Computed values

| Compound | System | Functional | Remark | Result |
|---|---|---|---|---|
| TiSi2(C54)(001), rearranged from the bare surface, at 5.1 adsorbed N per nm² | reaction NH3(g) → N(surface) + 3/2 H2(g), 1.57 nm² cell | r2SCAN+rVV10 | not checked against measurements; a rebuilt layer, which a real surface needn't reach | cumulative average reaction energy up to this coverage, starting from zero -0.70 eV |
| bare Nb(110) following oxygen adsorption, 13.0 × 10¹⁴ cm⁻² O added | reaction 1/2 O2(g) → O(surface), 0.92 nm² cell | r2SCAN+rVV10 | this method missed its lab check | cumulative average reaction energy up to this coverage, starting from zero -4.83 eV; mean ΔE_rxn from 9.8 nm⁻² up to this coverage -4.36 eV |
| ZrN(100), initially unterminated, after 2.4 N/nm² were exchanged for 3 F each | reaction N(surface) + 3/2 F2(g) → 3 F(surface) + 1/2 N2(g), 0.84 nm² cell | RPBE//r2SCAN+rVV10 | not checked against measurements | cumulative average reaction energy up to this coverage, starting from zero -11.03 eV |
| initially bare rutile SnO2(110), after replacing 0.8 O per nm² by 2 Br each | reaction O(surface) + Br2(g) → 2 Br(surface) + 1/2 O2(g), 1.29 nm² cell | r2SCAN+rVV10 | not checked against measurements; sensitive to the slab's thickness | cumulative average reaction energy up to this coverage, starting from zero -1.10 eV |
| initially bare Ag(111), after adsorbing 1.2 F per nm² | reaction F(g) → F(surface), 0.86 nm² cell | r2SCAN+rVV10 | this method missed its lab check | cumulative average reaction energy up to this coverage, starting from zero -3.78 eV |
| initially bare Si(111), with adatoms and rest atoms (2×2), after adsorbing 11.7 Cl per nm² | reaction HCl(g) → Cl(surface) + 1/2 H2(g), 1.53 nm² cell | rev-vdW-DF2//r2SCAN+rVV10 | r2SCAN+rVV10 missed its lab check on metals; a rebuilt layer, which a real surface needn't reach | cumulative average reaction energy up to this coverage, starting from zero -1.33 eV |
| initially adsorbate-free monoclinic ZrO2(001) (restructured, HBr uptake of 5.6 molecules nm⁻²) | reaction HBr(g) → HBr(surface, split or whole), 1.07 nm² cell | rev-vdW-DF2//r2SCAN+rVV10 | not checked against measurements; a rebuilt layer, which a real surface needn't reach | cumulative average reaction energy up to this coverage, starting from zero -1.44 eV; mean ΔE_rxn from 2.8 nm⁻² up to this coverage -0.99 eV |
| initially bare 4H-SiC(11-20), after adsorbing 29.8 F per nm² | reaction F(g) → F(surface), 1.07 nm² cell | r2SCAN+rVV10 | this method missed its lab check on metals; a rebuilt layer, which a real surface needn't reach | cumulative average reaction energy up to this coverage, starting from zero -4.92 eV |
| bare W(100) following fluorine adsorption, 30.0 × 10¹⁴ cm⁻² F added | reaction HF(g) → F(surface) + 1/2 H2(g), 0.80 nm² cell | rev-vdW-DF2//r2SCAN+rVV10 | r2SCAN+rVV10 missed its lab check; a rebuilt layer, which a real surface needn't reach; r2SCAN+rVV10's magnetism here may be an artefact | cumulative average reaction energy up to this coverage, starting from zero -0.88 eV |
| rearranged form of hydroxylated tetragonal SrTiO3(001), SrO-ended, with OH that bridge two Sr and lattice OH, after adsorbing 3.3 HCl per nm² | reaction HCl(g) → HCl(surface, split or whole), 1.21 nm² cell | HSE06//r2SCAN+rVV10 | not checked against measurements; a rebuilt layer, which a real surface needn't reach | cumulative average reaction energy up to this coverage, starting from zero -1.70 eV; mean ΔE_rxn from 1.7 nm⁻² up to this coverage -1.55 eV |
| clean p(2×2)-reconstructed Ge(100) surface with asymmetric (buckled) dimers after uptake of 7.8 I atoms/nm² | reaction HI(g) → I(surface) + 1/2 H2(g), 1.28 nm² cell | RPBE//r2SCAN+rVV10 | r2SCAN+rVV10 missed its lab check on metals; a rebuilt layer, which a real surface needn't reach | cumulative average reaction energy up to this coverage, starting from zero -0.69 eV |
| NH2-functionalized reconstructed α-cristobalite SiO2(101) after adsorbing 3.7 HF per square nanometre | reaction HF(g) → HF(surface, split or whole), 1.63 nm² cell | rev-vdW-DF2//r2SCAN+rVV10 | not checked against measurements; the surface is metastable, as it has a lower form | cumulative average reaction energy up to this coverage, starting from zero -1.12 eV; mean ΔE_rxn from 2.5 nm⁻² up to this coverage -1.02 eV |
| bare Au(111) following chlorine adsorption, 3.4 × 10¹⁴ cm⁻² Cl added | reaction Cl(g) → Cl(surface), 0.87 nm² cell | r2SCAN+rVV10 | this method missed its lab check | cumulative average reaction energy up to this coverage, starting from zero -2.61 eV |
| initially bare InP(110), after adsorbing 0.7 O per nm² | reaction 1/2 O2(g) → O(surface), 1.47 nm² cell | r2SCAN+rVV10 | this method missed its lab check on metals; this coverage is unstable against its neighbours, or a lower structure was missed | cumulative average reaction energy up to this coverage, starting from zero -1.71 eV |
| hydroxylated α-Al2O3(1-102), with 4.1 terminal OH and 4.1 bridging OH per nm², after adsorbing 6.6 HCl per nm² | reaction HCl(g) → HCl(surface, split or whole), 1.22 nm² cell | RPBE//r2SCAN+rVV10 | not checked against measurements; a rebuilt layer, which a real surface needn't reach; the starting surface has a lower form | cumulative average reaction energy up to this coverage, starting from zero -0.68 eV; mean ΔE_rxn from 4.9 nm⁻² up to this coverage 0.06 eV |
| initially bare Co(0001), after adsorbing 19.0 H per nm² | reaction H(g) → H(surface), 0.63 nm² cell | rev-vdW-DF2//r2SCAN+rVV10 | r2SCAN+rVV10 missed its lab check; its electronic state is in doubt | cumulative average reaction energy up to this coverage, starting from zero -2.89 eV |
| (100) face of cubic TaN carrying 20.8 adsorbed fluorine atoms per nm², with no adsorbates beforehand | reaction 1/2 F2(g) → F(surface), 0.77 nm² cell | RPBE//r2SCAN+rVV10 | not checked against measurements; a rebuilt layer, which a real surface needn't reach; r2SCAN+rVV10's magnetism here may be an artefact; the slab may be too thin; the starting surface has a lower form | cumulative average reaction energy up to this coverage, starting from zero -4.19 eV; mean ΔE_rxn from 15.6 nm⁻² up to this coverage -4.02 eV |
| clean hexagonal La2O3(0001) after uptake of 3.3 HCl/nm² | reaction HCl(g) → HCl(surface, split or whole), 1.20 nm² cell | RPBE//r2SCAN+rVV10 | not checked against measurements; a rebuilt layer, which a real surface needn't reach | cumulative average reaction energy up to this coverage, starting from zero -1.42 eV; mean ΔE_rxn from 1.7 nm⁻² up to this coverage -1.54 eV |
| GaN(10-10) with one NH2 on each top Ga and one H on each top N, after adsorption of 6.1 HF per nm² | reaction HF(g) → HF(surface, split or whole), 0.99 nm² cell | RPBE//r2SCAN+rVV10 | not checked against measurements | cumulative average reaction energy up to this coverage, starting from zero -0.99 eV; mean ΔE_rxn from 4.1 nm⁻² up to this coverage -1.06 eV |
| initially bare Ru(0001), after adsorbing 5.3 I per nm² | reaction 1/2 I2(g) → I(surface), 0.76 nm² cell | r2SCAN+rVV10 | this method missed its lab check | cumulative average reaction energy up to this coverage, starting from zero -2.80 eV; mean ΔE_rxn from 4.0 nm⁻² up to this coverage -2.84 eV |
| bare Pd(111) following chlorine adsorption, 7.6 × 10¹⁴ cm⁻² Cl added | reaction 1/2 Cl2(g) → Cl(surface), 0.79 nm² cell | RPBE//r2SCAN+rVV10 | r2SCAN+rVV10 missed its lab check; its electronic state is in doubt; r2SCAN+rVV10's magnetism here may be an artefact | cumulative average reaction energy up to this coverage, starting from zero -0.89 eV; mean ΔE_rxn from 5.1 nm⁻² up to this coverage -0.20 eV |
| previously adsorbate-free (001) face of monoclinic-phase WO3 in which 5.5 oxygen atoms per nm² have been exchanged for sulfur | reaction O(surface) + H2S(g) → S(surface) + H2O(g), 1.08 nm² cell | rev-vdW-DF2//r2SCAN+rVV10 | not checked against measurements | cumulative average reaction energy up to this coverage, starting from zero 0.24 eV; mean ΔE_rxn from 3.7 nm⁻² up to this coverage 0.53 eV |
| diamond(111), with one H on each top C atom, after adsorbing 2.3 O per nm² | reaction O(g) → O(surface), 0.88 nm² cell | RPBE//r2SCAN+rVV10 | r2SCAN+rVV10 missed its lab check on metals | cumulative average reaction energy up to this coverage, starting from zero -4.14 eV |
| hydroxylated MgO(111), with 13.1 bridging OH per nm², after replacing 3.3 OH per nm² by F | reaction OH(surface) + HF(g) → F(surface) + H2O(g), 0.92 nm² cell | (RPA+rSE)@PBEsol//r2SCAN+rVV10 | not checked against measurements | cumulative average reaction energy up to this coverage, starting from zero -0.91 eV |
| bare Ta(110) following oxygen adsorption, 1.1 × 10¹⁴ cm⁻² O added | reaction O(g) → O(surface), 0.92 nm² cell | r2SCAN+rVV10 | this method missed its lab check | cumulative average reaction energy up to this coverage, starting from zero -8.18 eV |
| GeO2(110) (rutile, initially clean) + 0.9 HF(ads) per nm² | reaction HF(g) → HF(surface, split or whole), 1.07 nm² cell | rev-vdW-DF2//r2SCAN+rVV10 | not checked against measurements; sensitive to the slab's thickness | cumulative average reaction energy up to this coverage, starting from zero -1.60 eV |
| initially bare Ir(100), after adsorbing 0.9 O per nm² | reaction 1/2 O2(g) → O(surface), 1.18 nm² cell | r2SCAN+rVV10 | this method missed its lab check | cumulative average reaction energy up to this coverage, starting from zero -2.13 eV |
| initially unpassivated NiAl(110) with nitrogen adsorbed to an areal density of 13.0 atoms/nm² | reaction NH3(g) → N(surface) + 3/2 H2(g), 0.92 nm² cell | r2SCAN+rVV10 | this method missed its lab check; a rebuilt layer, which a real surface needn't reach; its electronic state is in doubt; r2SCAN+rVV10's magnetism here may be an artefact | cumulative average reaction energy up to this coverage, starting from zero 0.27 eV |
| initially unpassivated GaAs(110) with chlorine adsorbed to an areal density of 17.7 atoms/nm² | reaction 1/2 Cl2(g) → Cl(surface), 1.35 nm² cell | r2SCAN+rVV10 | this method missed its lab check on metals; a rebuilt layer, which a real surface needn't reach | mean ΔE_rxn from 13.3 nm⁻² up to this coverage -1.05 eV |
| initially bare anatase TiO2(001), after replacing 5.5 O per nm² by 2 Br each | reaction O(surface) + Br2(g) → 2 Br(surface) + 1/2 O2(g), 1.28 nm² cell | HSE06//r2SCAN+rVV10 | not checked against measurements; a rebuilt layer, which a real surface needn't reach; the starting surface has a lower form | cumulative average reaction energy up to this coverage, starting from zero 0.46 eV |
| Si0.5Ge0.5(100)-(2×1) with one H per dimer atom, after taking up 4.9 HCl per nm² | reaction HCl(g) → HCl(surface, split or whole), 1.23 nm² cell | RPA@PBEsol//r2SCAN+rVV10 | r2SCAN+rVV10 missed its lab check on metals; a rebuilt layer, which a real surface needn't reach; one random arrangement of the alloy | cumulative average reaction energy up to this coverage, starting from zero -0.77 eV |
| bare Rh(111) following oxygen adsorption, 1.3 × 10¹⁴ cm⁻² O added | reaction O(g) → O(surface), 0.75 nm² cell | RPBE//r2SCAN+rVV10 | r2SCAN+rVV10 missed its lab check; its electronic state is in doubt; r2SCAN+rVV10's magnetism here may be an artefact | cumulative average reaction energy up to this coverage, starting from zero -4.63 eV |